r²SCAN+rVV10 run on ordered In₀.₂₅Al₀.₇₅Sb in P4̄3m, No. 215 finished: volume = 30.4 Å³ per atom